{"compound": "bare Cu(111) versus hydroxylated monoclinic ZrO2(-111), with 4.5 bridging OH per nm²", "system": "initial uptake of HfCl4 after the inhibitor pyridine (100 Pa; a full layer wherever it stays), precursor at 10 Pa", "method": "transition-state theory on rev-vdW-DF2//r2SCAN+rVV10 (no better than guessing on published processes)", "remark": "this method missed its lab check on sticking probabilities; first steps on ideal surfaces, not a film's selectivity; the limits are for a further step that takes 1 s or no time; this approach missed its lab check on selectivity; uptake on Cu(111) is rough; uptake on ZrO2 may be too high", "minimum log10 ratio of the uptake rate on Cu(111) to that on ZrO2 at 150 °C": -8.8, "minimum log10 ratio of the uptake rate on Cu(111) to that on ZrO2 at 250 °C": -10.2, "minimum log10 ratio of the uptake rate on Cu(111) to that on ZrO2 at 350 °C": -11.1, "upper limit of log10(R_Cu(111)/R_ZrO2) for uptake at 150 °C": 0.0, "upper limit of log10(R_Cu(111)/R_ZrO2) for uptake at 250 °C": 0.0, "upper limit of log10(R_Cu(111)/R_ZrO2) for uptake at 350 °C": -0.1}